Compound & Symmetry & Case & Theory & Remark & Result \\
\hline
CdTe & F-43m & one-dimensional strain normal to (110), laterally clamped & r²SCAN & past the first instability in r2SCAN & volume change at 18% tensile strain 18.0 %; volume change at 21% tensile strain 21.0 %; volume change at 24% tensile strain 24.0 %; volume change at 27% tensile strain 27.0 % \\
amorphous phase of In-Ga-Zn-O with 1:2:1 cation stoichiometry & - & metal with a share of the trapped electrons at interstitial H (charge -1; with two electrons trapped on metals) & HSE06 on r²SCAN geometries & such values missed their lab check; a learned potential made the glass; some sites may ionize in a larger cell; most sites include a lasting rearrangement of the glass; most sites are probably less stable than at charge +1 & average magnitude of C_Q(⁷¹Ga) over 17 such Ga sites 21.6 MHz; smallest absolute ⁷¹Ga NQCC (C_Q) across 17 sites where that atom is Ga 8.4 MHz; maximum absolute ⁷¹Ga quadrupolar coupling constant C_Q among 17 sites where that atom is Ga 29.1 MHz; SD (1σ) of absolute ⁷¹Ga C_Q values (17 Ga sites) 6.6 MHz \\
(001)Si/SiO$_2$ structure & - & O atom (bonded to 2 Si at 1.64 Å with an angle of 154°; 3.8 Å from the defect's centre; 0.3 Å into the Si from the interface) at a Si dangling bond (backed by three Si, a model of the Pb1 centre) with added S (charge -1; at the interface) in a stack & PBEsol ΔSCF on HSE06 geometries & atoms' shifts narrowly missed their lab check; one small model of the interface & ΔE$_B$(O 1s) relative to the same atom in the defect-free system -0.46 eV; initial-state contribution to the O 1s core-level shift relative to the same atom without the defect -0.46 eV; final-state component of the O 1s CLS vs. the same atom in the defect-free cell 0.00 eV \\
amorphous gallium-zinc oxide (5:1 Ga:Zn) & - & Ga atom (bonded to 6 O at 1.87 to 2.19 Å), defect-free quenched configuration #8 & r²SCAN & such values missed their lab check; a learned potential made the glass & ⁷¹Ga quadrupolar coupling constant C_Q -17.8 MHz; electric field gradient asymmetry parameter 0.79 \\
HfF4(-111) & - & reaction Hf(C2H5)* + 3 F* → Hf vacancy + HfF3(C2H5)(g) at a top Hf atom (originally bonded to 6 F), 1.78 nm² cell & HSE06-D3(BJ)//r²SCAN+rVV10 & not checked against measurements & energy to desorb the etch product 2.80 eV \\
wurtzite BeO & P6$_3$mc & Be-site P, defect charge +1, conc. 1E20 cm-3, w/o free-carrier scattering, directional avg. & HSE06 (partly with r²SCAN force constants) + T-matrix and Boltzmann transport & the same calculation in r2SCAN missed its lab check on dopants that give free carriers; the defect's scattering is probably a little low; from a small supercell, whose images affect the defect strongly & lattice thermal conductivity reduction at 300 K 69 %; increase in thermal resistivity at 300 K 5.7 m K/kW \\
amorphous SiO2 with 1.4 free OH per nm² & - & one impact of a neutral 5 eV Cl atom, incident along the normal, aimed at a point 0.1 Å from the highest Si atom, on a line that passes 1.28 Å from O at the top and 1.96 Å from H 0.1 Å above the top, slab at 0 K, at the moment of the greatest force on the projectile & RPBE on r²SCAN geometries & not checked against measurements; one trajectory, not a mean; a learned potential made the glass & potential energy relative to the slab at rest and the projectile at infinity 2.88 eV \\
Al(acac)(CH$_3$)* → Al(CH$_3$)* + acac* on Ru(10-11) & - & acac: acetylacetonate & r²SCAN+rVV10//rev-vdW-DF2 & this method puts whole depositions too far uphill & reaction energy for separately adsorbed reactants and products 0.22 eV \\
amorphous AlOF model & - & ligand transfer F* + SiCl3(CH3) → Cl* + SiFCl2(CH3), which hands Cl to a top Al atom (originally bonded to 4 F and 2 O), 1.39 nm² supercell & rev-vdW-DF2//r²SCAN+rVV10 & not checked against measurements; one site of one small amorphous model; the starting site has a lower form & adsorption energy of the reactant in the initial state, negative when bound -0.56 eV; energy of reaction between the separated reactants and the separated products -0.14 eV; reaction energy before product desorption, relative to the separated reactants -0.82 eV; desorption energy (E$_{des}$) of the gas-phase product 0.68 eV \\
crystalline GaSb (F-43m) containing 6.25 Sn_Ga impurities per hundred Ga sites (1.1×10²¹ cm⁻³) & - & without spin-orbit coupling, r2SCAN+rVV10 cell size and shape kept as before doping, periodically spaced neutral dopants & LAK on r²SCAN geometries & the same calculation in HSE06 missed its lab check & calculated doping-induced band gap change between the host-like band edges -0.031 eV \\
amorphous Ga-Zn oxide (Ga:Zn = 1:2) & - & O atom (of a hydroxyl; neighbours Ga at 1.88 Å (which has 4 O), Zn at 1.96 Å (4 O); H at 0.993 Å; 0.99 Å from the defect) at interstitial H (charge +1; as a hydroxyl; nearest metals Zn at 2.4 Å, Ga at 2.4 Å, Zn at 2.5 Å, Zn at 2.7 Å and Ga at 2.9 Å) & HSE06 on r²SCAN geometries & such values missed their lab check; a learned potential made the glass & ¹⁷O C_Q 6.15 MHz; electric field gradient asymmetry parameter 0.63 \\
GaN & F-43m & under uniaxial tension along [110], all other stress components relaxed & r²SCAN & this method missed its lab check & theoretical tensile strength, taken at the first true-stress peak 35.0 GPa; ratio of theoretical strength to Young's modulus (σ$_{th}$/E) 0.119 \\